Relaxed structures from a DFT study of W at the Σ7 (321)[-111] symmetric tilt grain boundary in fcc Cu

They can include metastable forms and reference structures, such as a clean host or a free molecule. Learned potentials proposed many of the starting structures, and made any amorphous part.

A periodic cell (Cu199W), relaxed in r2SCAN with the first 32 atoms held:
200
Lattice="8.2576 -3.8621 0 8.2576 7.7243 0 0 0 24.3917" pbc="T T T"
Cu 5.228 -0.902 0.662
Cu 3.164 2.96 0.662
Cu 9.357 2.96 0.662
Cu 7.293 6.822 0.662
Cu 3.298 0.558 1.048
Cu 9.491 0.558 1.048
Cu 7.427 4.42 1.048
Cu 13.62 4.42 1.048
Cu 9.492 -2.159 1.667
Cu 7.427 1.703 1.667
Cu 13.621 1.704 1.667
Cu 11.556 5.566 1.667
Cu 7.43 -0.774 1.836
Cu 5.365 3.088 1.836
Cu 11.559 3.088 1.836
Cu 9.494 6.95 1.836
Cu 4.968 -0.919 22.712
Cu 11.162 -0.919 22.712
Cu 9.097 2.943 22.712
Cu 15.29 2.943 22.712
Cu 6.919 -2.384 23.582
Cu 4.854 1.478 23.582
Cu 11.048 1.478 23.582
Cu 8.983 5.34 23.582
Cu 0.879 0.191 23.867
Cu 7.073 0.191 23.867
Cu 5.008 4.053 23.867
Cu 11.202 4.053 23.867
Cu 2.865 -1.233 23.986
Cu 9.059 -1.233 23.986
Cu 6.994 2.629 23.986
Cu 13.188 2.629 23.986
Cu 7.428 -3.18 2.496
Cu 5.365 0.685 2.495
Cu 11.558 0.683 2.498
Cu 9.493 4.545 2.495
Cu 5.381 -1.779 3.005
Cu 3.316 2.084 3.005
Cu 9.51 2.081 3.004
Cu 7.445 5.943 3.006
Cu 3.282 -0.411 3.411
Cu 9.475 -0.412 3.413
Cu 7.41 3.45 3.414
Cu 13.605 3.449 3.415
Cu 1.229 0.917 3.944
Cu 7.423 0.92 3.947
Cu 5.36 4.781 3.948
Cu 11.553 4.779 3.942
Cu 7.431 -1.532 4.373
Cu 5.367 2.333 4.377
Cu 11.56 2.333 4.37
Cu 9.493 6.193 4.372
Cu 5.348 -0.14 4.884
Cu 11.543 -0.141 4.889
Cu 9.478 3.721 4.882
Cu 15.671 3.717 4.887
Cu 3.29 1.232 5.362
Cu 9.485 1.233 5.362
Cu 7.42 5.091 5.37
Cu 13.614 5.093 5.363
Cu 3.279 -1.258 5.799
Cu 9.477 -1.254 5.805
Cu 7.414 2.61 5.811
Cu 13.608 2.607 5.813
Cu 1.22 0.113 6.31
Cu 7.414 0.113 6.306
Cu 5.354 3.975 6.317
Cu 11.546 3.976 6.305
Cu 7.405 -2.359 6.795
Cu 5.343 1.51 6.798
Cu 11.54 1.512 6.791
Cu 9.469 5.371 6.797
Cu 5.335 -0.964 7.249
Cu 3.28 2.9 7.258
Cu 9.478 2.906 7.253
Cu 7.41 6.762 7.263
Cu 3.281 0.396 7.733
Cu 9.471 0.399 7.734
Cu 7.412 4.255 7.761
Cu 13.608 4.255 7.75
Cu 9.46 -2.091 8.178
Cu 7.4 1.773 8.182
Cu 13.598 1.767 8.192
Cu 11.531 5.63 8.174
Cu 7.395 -0.722 8.687
Cu 5.347 3.14 8.719
Cu 11.544 3.152 8.703
Cu 9.474 7.012 8.705
Cu 5.31 0.696 9.23
Cu 11.505 0.717 9.229
Cu 9.451 4.579 9.246
Cu 7.385 -3.153 9.253
Cu 5.358 -1.769 9.588
Cu 3.29 2.098 9.6
Cu 9.481 2.114 9.575
Cu 7.421 5.964 9.595
Cu 3.272 -0.501 10.092
Cu 9.437 -0.481 10.103
Cu 7.408 3.366 10.148
Cu 13.594 3.358 10.133
Cu 1.209 0.936 10.517
Cu 7.37 0.911 10.5
Cu 5.319 4.775 10.536
Cu 11.532 4.802 10.515
Cu 7.534 -1.472 11.419
Cu 5.465 2.362 11.42
Cu 11.643 2.411 11.435
Cu 9.605 6.276 11.413
Cu 5.322 -0.21 11.663
W 11.442 -0.203 11.718
Cu 9.443 3.713 11.669
Cu 15.634 3.683 11.673
Cu 3.33 1.151 11.791
Cu 9.416 1.293 11.767
Cu 7.453 5.118 11.788
Cu 13.642 5.094 11.779
Cu 0.975 0.904 12.868
Cu 7.161 0.886 12.864
Cu 5.135 4.779 12.886
Cu 11.306 4.762 12.865
Cu 9.144 -0.536 13.246
Cu 7.076 3.297 13.219
Cu 2.897 -0.576 13.294
Cu 13.253 3.316 13.261
Cu 4.982 -1.715 13.867
Cu 2.926 2.131 13.878
Cu 9.123 2.159 13.883
Cu 7.07 6.037 13.877
Cu 7.045 -3.082 14.041
Cu 9.11 4.642 14.047
Cu 4.975 0.745 14.051
Cu 11.18 0.776 14.113
Cu 7.044 -0.684 14.707
Cu 4.987 3.167 14.686
Cu 11.179 3.188 14.719
Cu 9.11 7.053 14.728
Cu 9.082 -2.075 15.215
Cu 7.026 1.78 15.204
Cu 13.229 1.786 15.222
Cu 11.149 5.635 15.226
Cu 2.926 0.41 15.648
Cu 9.117 0.416 15.636
Cu 7.059 4.274 15.605
Cu 13.253 4.279 15.626
Cu 4.971 -0.921 16.153
Cu 11.17 -0.925 16.159
Cu 9.108 2.945 16.158
Cu 15.297 2.944 16.158
Cu 7.031 -2.328 16.587
Cu 4.971 1.533 16.579
Cu 11.162 1.538 16.603
Cu 9.093 5.394 16.592
Cu 0.849 0.146 17.102
Cu 7.045 0.143 17.092
Cu 4.983 4.003 17.088
Cu 11.176 4.007 17.105
Cu 2.907 -1.233 17.587
Cu 9.102 -1.227 17.578
Cu 7.038 2.636 17.567
Cu 13.231 2.634 17.578
Cu 2.913 1.257 18.022
Cu 9.102 1.258 18.022
Cu 7.038 5.115 18.015
Cu 13.235 5.121 18.019
Cu 4.972 -0.108 18.518
Cu 11.165 -0.107 18.52
Cu 9.098 3.753 18.522
Cu 15.293 3.753 18.52
Cu 7.042 -1.502 19.006
Cu 4.976 2.36 19.002
Cu 11.167 2.361 19.016
Cu 9.103 6.222 19.01
Cu 9.1 -2.898 19.47
Cu 7.035 0.966 19.463
Cu 13.228 0.963 19.466
Cu 11.164 4.824 19.472
Cu 2.903 -0.388 19.958
Cu 9.097 -0.389 19.958
Cu 7.029 3.471 19.954
Cu 13.225 3.473 19.957
Cu 4.973 -1.764 20.386
Cu 2.91 2.099 20.388
Cu 9.101 2.096 20.39
Cu 7.037 5.959 20.385
Cu 7.027 -3.135 20.915
Cu 4.963 0.728 20.915
Cu 11.155 0.727 20.916
Cu 9.089 4.588 20.915
Cu 7.052 -0.699 21.449
Cu 4.988 3.162 21.45
Cu 11.181 3.162 21.456
Cu 9.116 7.024 21.454
Cu 9.08 -2.094 21.797
Cu 7.016 1.768 21.796
Cu 13.21 1.768 21.796
Cu 11.145 5.631 21.796
Cu 2.903 0.501 22.332
Cu 9.095 0.5 22.334
Cu 7.031 4.364 22.331
Cu 13.224 4.364 22.331

A periodic cell (Cu199W), relaxed in r2SCAN with the first 32 atoms held:
200
Lattice="8.2576 -3.8621 0 8.2576 7.7243 0 0 0 24.3917" pbc="T T T"
Cu 5.228 -0.902 0.662
Cu 3.164 2.96 0.662
Cu 9.357 2.96 0.662
Cu 7.293 6.822 0.662
Cu 3.298 0.558 1.048
Cu 9.491 0.558 1.048
Cu 7.427 4.42 1.048
Cu 13.62 4.42 1.048
Cu 9.492 -2.159 1.667
Cu 7.427 1.703 1.667
Cu 13.621 1.704 1.667
Cu 11.556 5.566 1.667
Cu 7.43 -0.774 1.836
Cu 5.365 3.088 1.836
Cu 11.559 3.088 1.836
Cu 9.494 6.95 1.836
Cu 4.968 -0.919 22.712
Cu 11.162 -0.919 22.712
Cu 9.097 2.943 22.712
Cu 15.29 2.943 22.712
Cu 6.919 -2.384 23.582
Cu 4.854 1.478 23.582
Cu 11.048 1.478 23.582
Cu 8.983 5.34 23.582
Cu 0.879 0.191 23.867
Cu 7.073 0.191 23.867
Cu 5.008 4.053 23.867
Cu 11.202 4.053 23.867
Cu 2.865 -1.233 23.986
Cu 9.059 -1.233 23.986
Cu 6.994 2.629 23.986
Cu 13.188 2.629 23.986
Cu 7.431 -3.181 2.496
Cu 5.367 0.683 2.5
Cu 11.559 0.679 2.498
Cu 9.495 4.545 2.494
Cu 5.383 -1.78 3.001
Cu 3.322 2.081 3.01
Cu 9.515 2.08 3.004
Cu 7.444 5.935 2.997
Cu 3.287 -0.413 3.415
Cu 9.481 -0.416 3.421
Cu 7.414 3.443 3.415
Cu 13.607 3.448 3.412
Cu 1.238 0.919 3.949
Cu 7.434 0.917 3.94
Cu 5.364 4.775 3.947
Cu 11.554 4.778 3.944
Cu 7.436 -1.534 4.372
Cu 5.374 2.322 4.385
Cu 11.569 2.327 4.375
Cu 9.495 6.191 4.369
Cu 5.356 -0.146 4.888
Cu 11.552 -0.146 4.893
Cu 9.485 3.716 4.881
Cu 15.683 3.707 4.874
Cu 3.3 1.227 5.378
Cu 9.499 1.231 5.366
Cu 7.427 5.085 5.361
Cu 13.616 5.084 5.356
Cu 3.282 -1.259 5.804
Cu 9.489 -1.259 5.818
Cu 7.425 2.604 5.813
Cu 13.623 2.604 5.807
Cu 1.236 0.101 6.314
Cu 7.43 0.116 6.311
Cu 5.365 3.966 6.317
Cu 11.553 3.971 6.306
Cu 7.419 -2.378 6.779
Cu 5.356 1.498 6.816
Cu 11.564 1.512 6.796
Cu 9.479 5.361 6.788
Cu 5.336 -0.981 7.251
Cu 3.306 2.901 7.267
Cu 9.49 2.899 7.263
Cu 7.418 6.752 7.255
Cu 13.605 4.242 7.745
Cu 7.422 4.267 7.743
Cu 3.301 0.382 7.763
Cu 9.516 0.406 7.76
Cu 9.501 -2.107 8.188
Cu 7.418 1.798 8.202
Cu 13.605 1.764 8.191
Cu 11.516 5.623 8.182
Cu 5.358 3.147 8.725
Cu 11.548 3.141 8.709
Cu 9.473 6.99 8.714
W 7.414 -0.722 8.77
Cu 9.447 4.563 9.239
Cu 7.371 -3.219 9.25
Cu 5.308 0.716 9.294
Cu 11.532 0.715 9.26
Cu 5.295 -1.805 9.603
Cu 3.292 2.114 9.602
Cu 9.505 2.111 9.622
Cu 7.415 5.931 9.604
Cu 3.254 -0.503 10.146
Cu 7.405 3.394 10.139
Cu 13.584 3.356 10.143
Cu 9.508 -0.475 10.197
Cu 1.19 0.929 10.514
Cu 5.333 4.788 10.537
Cu 11.488 4.766 10.526
Cu 7.416 1.002 10.588
Cu 7.494 -1.474 11.384
Cu 5.453 2.402 11.437
Cu 11.658 2.398 11.428
Cu 9.57 6.262 11.411
Cu 5.297 -0.178 11.695
Cu 11.528 -0.176 11.701
Cu 9.413 3.684 11.689
Cu 15.605 3.68 11.685
Cu 3.299 1.248 11.784
Cu 9.541 1.258 11.831
Cu 7.433 5.112 11.807
Cu 13.605 5.101 11.795
Cu 0.966 0.886 12.864
Cu 7.162 0.89 12.905
Cu 5.112 4.78 12.886
Cu 11.283 4.766 12.871
Cu 2.915 -0.552 13.24
Cu 9.097 -0.574 13.236
Cu 7.036 3.294 13.236
Cu 13.231 3.315 13.261
Cu 4.97 -1.695 13.876
Cu 2.903 2.16 13.87
Cu 9.091 2.17 13.892
Cu 7.039 6.039 13.882
Cu 7.029 -3.076 14.039
Cu 4.961 0.778 14.049
Cu 11.153 0.777 14.042
Cu 9.088 4.644 14.046
Cu 7.03 -0.685 14.719
Cu 4.961 3.184 14.705
Cu 11.157 3.185 14.708
Cu 9.101 7.046 14.711
Cu 9.073 -2.08 15.208
Cu 7.005 1.788 15.226
Cu 13.199 1.787 15.217
Cu 11.138 5.649 15.211
Cu 2.916 0.418 15.621
Cu 9.106 0.415 15.617
Cu 7.044 4.279 15.611
Cu 13.237 4.283 15.623
Cu 4.963 -0.915 16.158
Cu 11.156 -0.916 16.153
Cu 9.092 2.952 16.163
Cu 15.285 2.95 16.156
Cu 7.019 -2.328 16.59
Cu 4.953 1.536 16.587
Cu 11.145 1.535 16.583
Cu 9.083 5.399 16.586
Cu 0.841 0.148 17.092
Cu 7.034 0.148 17.097
Cu 4.97 4.01 17.092
Cu 11.163 4.011 17.095
Cu 2.898 -1.224 17.575
Cu 9.091 -1.224 17.57
Cu 7.026 2.64 17.578
Cu 13.219 2.638 17.573
Cu 2.9 1.259 18.018
Cu 9.093 1.26 18.017
Cu 7.03 5.122 18.015
Cu 13.223 5.121 18.02
Cu 4.96 -0.106 18.521
Cu 11.154 -0.105 18.517
Cu 9.09 3.758 18.523
Cu 15.283 3.756 18.522
Cu 7.032 -1.499 19.005
Cu 4.966 2.362 19.003
Cu 11.16 2.363 19.003
Cu 9.096 6.225 19.004
Cu 9.091 -2.894 19.464
Cu 7.025 0.968 19.467
Cu 13.22 0.968 19.465
Cu 11.156 4.83 19.468
Cu 2.895 -0.387 19.958
Cu 9.088 -0.387 19.954
Cu 7.024 3.475 19.958
Cu 13.216 3.474 19.957
Cu 4.967 -1.763 20.387
Cu 2.903 2.101 20.387
Cu 9.096 2.099 20.387
Cu 7.032 5.961 20.386
Cu 7.02 -3.133 20.915
Cu 4.956 0.73 20.916
Cu 11.15 0.729 20.914
Cu 9.084 4.592 20.916
Cu 7.048 -0.699 21.45
Cu 4.983 3.165 21.446
Cu 11.176 3.163 21.448
Cu 9.112 7.026 21.448
Cu 9.077 -2.093 21.795
Cu 7.012 1.769 21.797
Cu 13.205 1.769 21.797
Cu 11.141 5.631 21.797
Cu 2.9 0.502 22.332
Cu 9.094 0.5 22.331
Cu 7.027 4.364 22.332
Cu 13.221 4.364 22.333

A periodic cell (Cu199W), relaxed in r2SCAN with the first 32 atoms held:
200
Lattice="8.2576 -3.8621 0 8.2576 7.7243 0 0 0 24.3917" pbc="T T T"
Cu 5.228 -0.902 0.662
Cu 3.164 2.96 0.662
Cu 9.357 2.96 0.662
Cu 7.293 6.822 0.662
Cu 3.298 0.558 1.048
Cu 9.491 0.558 1.048
Cu 7.427 4.42 1.048
Cu 13.62 4.42 1.048
Cu 9.492 -2.159 1.667
Cu 7.427 1.703 1.667
Cu 13.621 1.704 1.667
Cu 11.556 5.566 1.667
Cu 7.43 -0.774 1.836
Cu 5.365 3.088 1.836
Cu 11.559 3.088 1.836
Cu 9.494 6.95 1.836
Cu 4.968 -0.919 22.712
Cu 11.162 -0.919 22.712
Cu 9.097 2.943 22.712
Cu 15.29 2.943 22.712
Cu 6.919 -2.384 23.582
Cu 4.854 1.478 23.582
Cu 11.048 1.478 23.582
Cu 8.983 5.34 23.582
Cu 0.879 0.191 23.867
Cu 7.073 0.191 23.867
Cu 5.008 4.053 23.867
Cu 11.202 4.053 23.867
Cu 2.865 -1.233 23.986
Cu 9.059 -1.233 23.986
Cu 6.994 2.629 23.986
Cu 13.188 2.629 23.986
Cu 7.431 -3.18 2.494
Cu 5.366 0.685 2.495
Cu 11.562 0.683 2.496
Cu 9.496 4.547 2.485
Cu 5.386 -1.781 3.001
Cu 3.322 2.084 3.005
Cu 9.518 2.084 3
Cu 7.451 5.943 3.003
Cu 3.287 -0.412 3.409
Cu 9.482 -0.411 3.409
Cu 7.417 3.449 3.411
Cu 13.609 3.448 3.412
Cu 1.238 0.918 3.944
Cu 7.431 0.919 3.94
Cu 5.368 4.781 3.948
Cu 11.562 4.782 3.942
Cu 7.44 -1.532 4.367
Cu 5.378 2.334 4.377
Cu 11.572 2.332 4.375
Cu 9.506 6.189 4.368
Cu 5.359 -0.142 4.877
Cu 11.555 -0.139 4.887
Cu 9.49 3.728 4.867
Cu 15.679 3.715 4.879
Cu 3.305 1.232 5.359
Cu 9.499 1.234 5.353
Cu 7.433 5.092 5.367
Cu 13.627 5.091 5.359
Cu 3.302 -1.254 5.803
Cu 9.493 -1.256 5.801
Cu 7.429 2.61 5.806
Cu 13.624 2.605 5.813
Cu 1.234 0.098 6.291
Cu 7.429 0.111 6.294
Cu 5.371 3.975 6.318
Cu 11.566 3.977 6.303
Cu 7.425 -2.364 6.781
Cu 5.358 1.508 6.791
Cu 11.56 1.507 6.801
Cu 9.491 5.369 6.792
Cu 5.364 -0.963 7.248
Cu 9.5 2.915 7.22
Cu 3.306 2.907 7.262
Cu 7.433 6.76 7.262
Cu 3.292 0.393 7.729
Cu 9.498 0.399 7.714
Cu 13.63 4.259 7.745
Cu 7.438 4.25 7.761
Cu 9.494 -2.113 8.149
Cu 7.413 1.768 8.165
Cu 13.624 1.764 8.187
Cu 11.557 5.634 8.175
Cu 7.429 -0.733 8.669
Cu 5.373 3.14 8.72
Cu 11.572 3.15 8.701
Cu 9.5 7.007 8.706
Cu 7.421 -3.149 9.238
Cu 5.319 0.694 9.21
Cu 9.484 4.586 9.236
Cu 11.535 0.721 9.268
Cu 9.483 2.126 9.527
Cu 5.386 -1.759 9.593
Cu 3.318 2.088 9.591
Cu 7.455 5.955 9.602
Cu 9.495 -0.514 10.046
Cu 3.293 -0.49 10.11
Cu 13.652 3.38 10.103
Cu 7.439 3.344 10.168
Cu 1.225 0.935 10.509
Cu 7.382 0.878 10.479
Cu 5.395 4.784 10.519
Cu 11.578 4.802 10.512
Cu 7.582 -1.448 11.439
Cu 5.474 2.337 11.354
Cu 11.731 2.413 11.383
Cu 9.623 6.287 11.402
Cu 9.514 3.725 11.644
Cu 5.289 -0.209 11.669
Cu 11.57 -0.208 11.662
Cu 15.654 3.675 11.664
Cu 3.317 1.221 11.792
W 9.51 1.223 11.815
Cu 7.496 5.105 11.805
Cu 13.69 5.087 11.785
Cu 7.152 0.835 12.87
Cu 0.984 0.876 12.867
Cu 5.126 4.771 12.864
Cu 11.327 4.772 12.864
Cu 7.021 3.257 13.183
Cu 2.914 -0.564 13.264
Cu 13.243 3.316 13.265
Cu 9.082 -0.621 13.367
Cu 4.984 -1.706 13.863
Cu 2.912 2.137 13.882
Cu 7.037 6.031 13.871
Cu 7.047 -3.083 14.04
Cu 11.146 0.776 14.001
Cu 9.056 2.205 13.96
Cu 9.101 4.656 14.011
Cu 4.954 0.761 14.053
Cu 7.018 -0.693 14.749
Cu 4.967 3.179 14.694
Cu 11.161 3.178 14.709
Cu 9.101 7.032 14.713
Cu 6.99 1.777 15.218
Cu 13.209 1.776 15.211
Cu 11.146 5.633 15.214
Cu 9.076 -2.124 15.263
Cu 2.91 0.403 15.636
Cu 7.056 4.263 15.593
Cu 13.242 4.272 15.62
Cu 9.102 0.414 15.66
Cu 4.962 -0.924 16.157
Cu 11.16 -0.92 16.155
Cu 15.291 2.939 16.157
Cu 9.097 2.957 16.213
Cu 7.016 -2.34 16.604
Cu 4.948 1.529 16.583
Cu 11.153 1.53 16.581
Cu 9.087 5.389 16.582
Cu 0.84 0.122 17.12
Cu 7.03 0.144 17.111
Cu 4.973 4.004 17.082
Cu 11.17 4.005 17.1
Cu 2.901 -1.233 17.576
Cu 9.091 -1.232 17.587
Cu 7.024 2.632 17.573
Cu 13.223 2.63 17.571
Cu 2.901 1.253 18.023
Cu 9.096 1.256 18.034
Cu 7.031 5.113 18.011
Cu 13.225 5.115 18.021
Cu 4.959 -0.11 18.523
Cu 11.156 -0.108 18.517
Cu 15.28 3.747 18.526
Cu 9.093 3.761 18.546
Cu 7.032 -1.504 19.014
Cu 4.969 2.359 19.001
Cu 11.165 2.359 19.006
Cu 9.098 6.214 19.013
Cu 9.09 -2.901 19.472
Cu 7.026 0.963 19.475
Cu 13.222 0.962 19.463
Cu 11.16 4.827 19.472
Cu 2.895 -0.392 19.96
Cu 9.09 -0.391 19.965
Cu 7.026 3.469 19.958
Cu 13.219 3.469 19.958
Cu 4.969 -1.766 20.39
Cu 2.905 2.097 20.385
Cu 9.098 2.096 20.392
Cu 7.033 5.956 20.387
Cu 7.021 -3.137 20.919
Cu 4.957 0.727 20.916
Cu 11.153 0.726 20.915
Cu 9.088 4.591 20.93
Cu 4.984 3.16 21.449
Cu 7.05 -0.702 21.456
Cu 11.179 3.161 21.45
Cu 9.113 7.024 21.453
Cu 9.079 -2.095 21.799
Cu 7.012 1.766 21.801
Cu 13.208 1.768 21.796
Cu 11.144 5.63 21.8
Cu 2.901 0.501 22.333
Cu 9.094 0.502 22.335
Cu 7.028 4.361 22.331
Cu 13.223 4.362 22.333

A slab (Cu199W), relaxed in r2SCAN with the first 32 atoms held:
200
Lattice="8.2576 -3.8621 0 8.2576 7.7243 0 0 0 36.37" pbc="T T F"
Cu 4.974 -0.899 16.291
Cu 11.168 -0.899 16.291
Cu 9.103 2.963 16.291
Cu 15.297 2.963 16.291
Cu 6.921 -2.365 17.173
Cu 4.856 1.497 17.173
Cu 11.05 1.497 17.173
Cu 8.985 5.359 17.173
Cu 0.884 0.216 17.443
Cu 7.078 0.216 17.443
Cu 5.014 4.078 17.443
Cu 11.207 4.078 17.443
Cu 2.869 -1.207 17.562
Cu 9.063 -1.207 17.562
Cu 6.998 2.655 17.562
Cu 13.192 2.655 17.562
Cu 5.237 -0.889 18.631
Cu 11.431 -0.889 18.631
Cu 9.366 2.973 18.631
Cu 15.559 2.973 18.631
Cu 3.312 0.571 19.028
Cu 9.506 0.571 19.028
Cu 7.441 4.433 19.028
Cu 13.635 4.433 19.028
Cu 9.502 -2.153 19.629
Cu 7.438 1.709 19.629
Cu 13.631 1.709 19.629
Cu 11.566 5.571 19.629
Cu 7.442 -0.772 19.793
Cu 5.377 3.09 19.793
Cu 11.571 3.09 19.793
Cu 9.506 6.952 19.793
Cu 9.111 -2.841 6.509
Cu 7.047 1.022 6.507
Cu 13.241 1.022 6.508
Cu 11.176 4.883 6.508
Cu 2.886 -0.374 6.901
Cu 9.079 -0.373 6.901
Cu 7.015 3.489 6.9
Cu 13.208 3.488 6.9
Cu 4.95 -1.745 7.31
Cu 2.886 2.117 7.31
Cu 9.079 2.117 7.31
Cu 7.015 5.979 7.309
Cu 7.003 -3.139 7.754
Cu 4.939 0.724 7.755
Cu 11.132 0.724 7.755
Cu 9.068 4.586 7.754
Cu 6.99 -0.69 8.221
Cu 4.926 3.172 8.222
Cu 11.119 3.172 8.221
Cu 9.055 7.034 8.222
Cu 9.061 -2.031 8.762
Cu 6.997 1.831 8.762
Cu 13.19 1.831 8.762
Cu 11.125 5.692 8.762
Cu 2.886 0.46 9.226
Cu 9.079 0.46 9.226
Cu 7.015 4.322 9.226
Cu 13.208 4.322 9.226
Cu 4.956 -0.919 9.695
Cu 11.149 -0.919 9.696
Cu 9.085 2.943 9.696
Cu 15.278 2.943 9.695
Cu 7.017 -2.303 10.171
Cu 4.953 1.559 10.172
Cu 11.145 1.56 10.172
Cu 9.081 5.421 10.173
Cu 0.828 0.166 10.643
Cu 7.021 0.166 10.641
Cu 4.957 4.028 10.642
Cu 11.15 4.028 10.642
Cu 2.896 -1.208 11.129
Cu 9.089 -1.209 11.13
Cu 7.025 2.653 11.13
Cu 13.218 2.653 11.13
Cu 2.896 1.278 11.598
Cu 9.089 1.278 11.598
Cu 7.025 5.141 11.598
Cu 13.218 5.14 11.598
Cu 4.96 -0.094 12.08
Cu 11.153 -0.094 12.081
Cu 9.088 3.769 12.081
Cu 15.281 3.768 12.079
Cu 7.032 -1.478 12.572
Cu 4.967 2.383 12.573
Cu 11.16 2.384 12.574
Cu 9.096 6.247 12.574
Cu 9.091 -2.877 13.034
Cu 7.026 0.985 13.033
Cu 13.219 0.985 13.034
Cu 11.156 4.848 13.032
Cu 2.897 -0.372 13.524
Cu 9.09 -0.373 13.522
Cu 7.025 3.49 13.523
Cu 13.218 3.489 13.523
Cu 4.971 -1.743 13.963
Cu 2.905 2.119 13.963
Cu 9.099 2.119 13.963
Cu 7.035 5.982 13.963
Cu 7.026 -3.118 14.479
Cu 4.962 0.744 14.481
Cu 11.154 0.745 14.482
Cu 9.092 4.607 14.482
Cu 7.052 -0.683 15.019
Cu 4.987 3.179 15.02
Cu 11.181 3.18 15.02
Cu 9.117 7.041 15.022
Cu 9.081 -2.076 15.37
Cu 7.016 1.785 15.37
Cu 13.21 1.785 15.371
Cu 11.147 5.648 15.369
Cu 2.907 0.519 15.899
Cu 9.1 0.518 15.897
Cu 7.036 4.38 15.896
Cu 13.23 4.38 15.896
Cu 7.442 -3.174 20.475
Cu 5.382 0.687 20.476
Cu 11.574 0.689 20.477
Cu 9.508 4.552 20.468
Cu 5.399 -1.773 20.981
Cu 3.335 2.09 20.978
Cu 9.527 2.089 20.979
Cu 7.462 5.951 20.981
Cu 3.302 -0.41 21.387
Cu 9.494 -0.413 21.388
Cu 13.621 3.448 21.387
Cu 7.427 3.45 21.389
Cu 1.247 0.918 21.907
Cu 7.444 0.926 21.913
Cu 5.38 4.788 21.918
Cu 11.574 4.787 21.914
Cu 7.455 -1.519 22.346
Cu 5.388 2.339 22.348
Cu 9.519 6.2 22.347
Cu 11.581 2.339 22.35
Cu 5.372 -0.142 22.869
Cu 11.567 -0.14 22.867
Cu 9.502 3.724 22.856
Cu 15.693 3.72 22.868
Cu 3.308 1.231 23.33
Cu 9.506 1.23 23.333
Cu 7.445 5.092 23.34
Cu 13.64 5.095 23.331
Cu 9.508 -1.256 23.785
Cu 3.311 -1.249 23.788
Cu 7.435 2.612 23.794
Cu 13.632 2.613 23.793
Cu 1.248 0.124 24.286
Cu 7.438 0.122 24.289
Cu 5.376 3.984 24.292
Cu 11.575 3.99 24.287
Cu 7.448 -2.343 24.756
Cu 5.369 1.508 24.759
Cu 11.571 1.515 24.761
Cu 9.506 5.378 24.759
Cu 5.375 -0.977 25.249
Cu 3.313 2.878 25.241
Cu 9.505 2.894 25.237
Cu 7.439 6.747 25.248
Cu 3.306 0.394 25.723
Cu 9.502 0.386 25.72
Cu 7.439 4.255 25.735
Cu 13.642 4.268 25.716
Cu 9.49 -2.074 26.193
Cu 7.43 1.776 26.197
Cu 13.634 1.788 26.187
Cu 11.556 5.652 26.19
Cu 7.427 -0.692 26.69
Cu 5.379 3.157 26.675
Cu 11.588 3.185 26.681
Cu 9.492 7.046 26.671
Cu 7.423 -3.166 27.142
Cu 11.587 0.677 27.134
Cu 5.356 0.682 27.151
Cu 9.485 4.579 27.162
Cu 5.329 -1.808 27.62
Cu 3.269 2.051 27.607
Cu 7.406 5.928 27.613
W 9.503 2.053 27.722
Cu 3.251 -0.461 28.144
Cu 13.598 3.405 28.145
Cu 9.45 -0.492 28.187
Cu 7.374 3.414 28.187
Cu 1.196 0.93 28.621
Cu 5.332 4.824 28.605
Cu 11.521 4.823 28.628
Cu 7.382 0.941 28.672
Cu 7.391 -1.529 29.076
Cu 5.333 2.34 29.073
Cu 9.469 6.22 29.084
Cu 11.579 2.384 29.17
Cu 5.307 -0.166 29.484
Cu 11.544 -0.136 29.46
Cu 15.659 3.725 29.485
Cu 9.458 3.752 29.59
Cu 3.292 1.253 29.865
Cu 13.617 5.095 29.88
Cu 7.41 5.16 29.88
Cu 9.505 1.236 30.017
